Calculated properties

amorphous SiO2 with 4.1 OH/nm², reaction O-H* + SiMe3(NHSiMe3) → O-SiMe3* + SiMe3(NH2) (first ligand exchange), 1.45 nm² cell / r²SCAN+rVV10 (remark: not checked against measurements; one patch of a glass that a learned potential made) / adsorption energy before reaction (negative if bound) -1.11 eV / reaction energy (from the separated reactants to the separated products) -0.81 eV / reaction energy (from the separated reactants to the separated products, at the best site found) -0.88 eV / reaction energy (from the separated reactants to the adsorbed products, before desorption) -1.47 eV / desorption energy of the gaseous product 0.66 eV
Al(CH3)I2 on the (110) surface of molybdenum / detailed balance with unit sticking on RPBE//rev-vdW-DF2 (remark: the same calculation in rev-vdW-DF2 missed its lab check on binding energies; a bond is so stretched that an adsorbate may be little more than its pieces; a pose with a barely broken bond is lower; some starts fell apart, so it may be short-lived) / log10 of the desorption rate constant in s⁻¹ (200 °C) -10.5 / log10 of the desorption rate constant in s⁻¹ (300 °C) -5.6 / log10 of the desorption rate constant in s⁻¹ (400 °C) -2.3
amorphous In-Ga oxide (In:Ga = 1:2), O atom (bonded to 1 In and 2 Ga; 2.34 Å from the defect) at interstitial H (charge -1; as H on metal; nearest metals In at 1.8 Å, Ga at 1.9 Å, Ga at 3.2 Å, In at 3.3 Å and Ga at 3.7 Å) / LAK on r²SCAN geometries (remark: such values missed their lab check; a learned potential made the glass; usually not the lowest form at this charge; the sign means little, as η is near 1) / quadrupole coupling C_Q of ¹⁷O -4.54 MHz
gaseous Zr(NEt2), name: (diethylamido)zirconium / ωB97M-V without VV10//ωB97X-D3(BJ) (remark: a ground state's spin is unsure) / dipole moment 1.95 D
diffusion of the Si self-interstitial along the coincidence interface of B20 CoSi(001) with Ta-terminated WC-type TaN(0001), matched at 8:21 surface cells, rotated by 0°, TaN strained by -0.5% and -1.5% / r²SCAN (remark: this method missed its lab check; an idealized interface; a path might leave an antisite behind; the host has moments that may be an artifact; not relaxed in its magnetic state; the interface was relaxed in a higher electronic state) / migration barrier (along [100]) 2.06 eV / migration barrier (along [010]) 2.06 eV
amorphous In-Ga-Zn oxide (In:Ga:Zn = 1:3:2), Ga atom (bonded to 5 O; 3.82 Å from the defect) at an O vacancy holding two H (charge +2; as one H on metal and a hydroxyl; the missing O was bonded to 2 Ga and 1 Zn; nearest metals Ga at 1.9 Å, Ga at 2.0 Å, Zn at 2.9 Å, Ga at 3.3 Å and Ga at 3.3 Å) / LAK on r²SCAN geometries (remark: such values missed their lab check; a learned potential made the glass) / quadrupole coupling C_Q of ⁷¹Ga 25.4 MHz
ligand exchange reaction [Ru(NH3)(H2O)5]²⁺ + NH3 → [Ru(NH3)2(H2O)4]²⁺ + H2O in water / r²SCAN-D4/SMD//B3LYP-D4 with 12 explicit outer waters (remark: the same calculation in ωB97M-V/SMD missed its lab check; the method's mean absolute error on like measurements is 1.9 log units) / log10 of the binding constant at 25 °C 8.4
gallium nitride, fluorine–fluorine defect pair (F_{N}–F_{N}), in its lowest form at each charge / r²SCAN (remark: not checked against measurements) / relaxation volume (charge 0) 9.1 Å³ / slope of the formation energy with tensile biaxial strain in the (001) plane (charge 0) -211 meV/% / slope of the formation energy with tensile strain under uniaxial stress along [100] (charge 0, minimum over orientations) -129 meV/% / slope of the formation energy with tensile strain under uniaxial stress along [100] (charge 0, maximum over orientations) -10 meV/%